Crystal	Case	Method	Remark	Mean energy of the second-lowest minority-spin Nb d level in the conduction band (above the valence band edge) [eV]	Bottom of the second-lowest minority-spin Nb d level in the conduction band (above the valence band edge) [eV]	Top of the second-lowest minority-spin Nb d level in the conduction band (above the valence band edge) [eV]	Filling of the second-lowest minority-spin Nb d level in the conduction band [%]	Share on Nb of the second-lowest minority-spin Nb d level in the conduction band [%]
R3m InGaZnO₄ with Nb substituted for 6.25% of the Ga atoms (7.7×10²⁰ cm⁻³)	crystal with Ga and Zn in separate layers, periodic array of neutral dopants, at the undoped r2SCAN lattice, site symmetry m, no spin-orbit coupling	TASK on r²SCAN geometries	not checked against measurements; another form is close in energy, and other methods may prefer it	5.32	5.13	5.53	0.0	56